Simulation summary

P substituting for Si at the Σ9 (221)[1-10] symmetric tilt grain boundary of fluorite CoSi2, 2.36 at/nm² of solute by LAK + Landauer transport (remark: the same calculation in r2SCAN missed its lab check on pure metals' clean boundaries; may not be converged) -> RA_doped − RA_clean -0.13 fΩ m², specific resistance 1.93 fΩ m², mean reflection coefficient for electrons 60.8 %, Landauer conductance per unit cross-sectional area 0.3159 ×10¹⁵ S/m²
an extra V atom in amorphous Ti42Si8N50, relaxed from the largest voids, mean over sites by r2SCAN (remark: a learned potential made the glass) -> Bader charge of V at the saddle point of the lowest-barrier hop 1.22 e, volume enclosed by the zero-flux surfaces around V at the lowest-barrier hop's saddle point 11.7 Å^3, m_V at the transition state (TS) of the lowest-barrier hop 1.90 μB, closest-atom distance from V at the transition state of the lowest-barrier diffusion hop 2.00 Å
intermediate of the gas-phase ligand exchange ScCp2Cl + Al(CH3)3 → Sc(CH3)CpCl + Al(CH3)2Cp, S = 0, new bonds formed and old bonds not yet broken by ωB97X-D3(BJ) -> Al–C distance (bond formed in the reaction) 2.31 Å, Al-C Mayer bond order (bond formed by the reaction) 0.36
α-Ga2O3 (R-3c) with Hf on 1.56% of the Ga sites (6.5×10²⁰ cm⁻³), periodic array of neutral dopants, at the undoped r2SCAN lattice, no spin-orbit coupling by LAK on r2SCAN geometries (remark: not checked against measurements) -> Fermi level relative to the conduction band minimum 0.852 eV
HfZrO4 (Pc), Si on Hf's site next to W on Hf's site, polar orthorhombic phase, Hf and Zr in alternate (001) planes, charge +1, spin 1/2, about C1 symmetry, nucleus: Zr with 7 O at 2.05 to 2.26 Å, 3.38 Å from the atom with the most spin by r2SCAN on HSE06 geometries (remark: hardly checked against measurements for such a metal; the isotropic part lacks core polarization; in a test radical the isotropic part was over 25% off the all-electron value) -> ⁹¹Zr anisotropic hyperfine coupling constant b (A∥ = a + 2b) 0.71 MHz
copper dialuminide (I4/mcm, No. 140), silver atoms randomly occupying aluminum lattice sites, 4% of Al sites, equivalent to 2.9 per 100 total lattice sites by PBEsol -> d_min(Ag–Ag) 3.13 Å, d_min(Ag–Cu) 2.65 Å, d_min(Ag–Al) 2.65 Å, d_min(Cu–Cu) 2.38 Å, d_min(Cu–Al) 2.48 Å, d_min(Al–Al) 2.68 Å
AuAl2 (Fm-3m), Si on Au's site by optB86b-vdW on r2SCAN geometries (remark: not checked against measurements) -> Si impurity formation energy, referenced to bulk Si and bulk Au 1.48 eV
a-InGaZnO4 obtained at a quenching rate of 3 K ps⁻¹, 96 O atoms, quenched structure 6, no defects by r2SCAN (remark: not checked against measurements; a learned potential made the glass) -> mean initial-state 1s binding energy of the 4 O atoms bound to 2 In and 2 Zn minus that of all O atoms -0.09 eV, mean initial-state 1s binding energy of the 5 O atoms bound to 3 In and 1 Ga minus that of all O atoms 0.12 eV, mean initial-state 1s binding energy of the 3 O atoms bound to 3 In and 1 Zn minus that of all O atoms -0.34 eV, mean initial-state 1s binding energy of the 8 O atoms bound to 1 In and 2 Ga minus that of all O atoms 0.22 eV, avg. O 1s ΔBE vs. overall mean (initial state, 14 sites bonded to 1 In + 1 Ga + 1 Zn) -0.10 eV, avg. O 1s ΔBE vs. overall mean (initial state, 10 sites bonded to 1 In + 1 Ga + 2 Zn) 0.04 eV